Calculated properties

Calculations on Al12 Mg16 Ti1 [I-43m, cubic] with r²SCAN yield a formation energy of -0.03 eV per atom.